DFT results

Q: What does r²SCAN give for neutral antisite aluminum on the iridium sublattice in Ir2Al3 (No. 164) (supercell of 45 atoms)?
A: The average DOS within approximately ±0.4 eV of the Fermi level is 0.439 states/eV per atom.

Q: What does OFR2 give for neutral antisite platinum on the palladium sublattice in Sc4RhPt2Pd (No. 166) (supercell of 32 atoms)?
A: The average DOS within approximately ±0.4 eV of the Fermi level is 0.585 states/eV per atom.

Q: What does GGA-PBEsol give for Hf6Ti6AlIn3 (No. 42)?
A: The average DOS within approximately ±0.4 eV of the Fermi level is 1.007 states/eV per atom and the alloy formation enthalpy from the Pmm2 parent compounds Hf3Ti3Al2 and Hf3Ti3In2 is 3.056 meV/atom.

Q: What does GGA-PBEsol give for CaTi2O4 (Cmcm)?
A: The average DOS within approximately ±0.4 eV of the Fermi level is 0.411 states/eV per atom.

Task: estimate the r²SCAN+rVV10 result for Co substituting for Si in beta-ZrSi (Cmcm) (1 in 12).
Answer: average DOS within approximately ±0.4 eV of the Fermi level 0.442 states/eV per atom

Task: estimate the GGA-PBEsol result for a neutral vacant rhodium site in Rh3Co (No. 194) (supercell of 24 atoms).
Answer: average DOS within approximately ±0.4 eV of the Fermi level 1.445 states/eV per atom, near-EF spin polarization 3.97 %, net spin magnetic moment per cell 18.3 μB and largest on-site spin moment 1.946 μB

Task: estimate the r²SCAN result for Sc4Mn4SiGe3 (Pm) (remark: not the ground state).
Answer: average DOS within approximately ±0.4 eV of the Fermi level 0.647 states/eV per atom, near-EF spin polarization -31.79 %, largest on-site spin moment 3.823 μB and alloy formation enthalpy from the Pnma parent compounds ScMnSi and ScMnGe 0.474 meV/atom

Q: What does TPSS give for a titanium-for-niobium substitution in Nb2Rh9Zn (No. 123) (with 25% titanium)?
A: The average DOS within approximately ±0.4 eV of the Fermi level is 0.853 states/eV per atom.